With harmonic transition-state theory on r2SCAN+rVV10//rev-vdW-DF2, we obtain for HCl(ads) → Cl(ads) + H(ads) on Mo(110) with 5.3 Cl atoms per nm² preadsorbed (lateral cell area: 1.12 nm²) (remark: the same calculation in rev-vdW-DF2 missed its lab check on clean surfaces' barriers; any barrier to entering the layer is left out; the saddle is mainly another motion than the bond's breaking) a common logarithm of the reaction probability per surface collision from the gas phase at 300 °C, layer blocking not included of -0.6.